Computed values

According to r²SCAN, an O atom (bonded to 1 Ga and 3 Zn; 3.28 Å from the defect) at an O vacancy holding one H (charge +1; as H on metal; the missing O was bonded to 3 In and 1 Zn; nearest metals Zn at 1.8 Å, In at 2.1 Å, In at 2.5 Å, In at 2.6 Å and Zn at 3.6 Å) in amorphous In-Ga-Zn oxide (In:Ga:Zn = 3:1:2) (remark: not checked against measurements; a learned potential made the glass; without the cell's charged background, about 0.2 eV higher per unit of positive charge; with the core hole its sign may differ) has an initial-state O 1s core-level shift (CLS) from the mean O binding energy in the defect-free film of 0.57 eV and an O 1s binding energy shift in the initial-state approximation, relative to the same atom without the defect of 0.06 eV.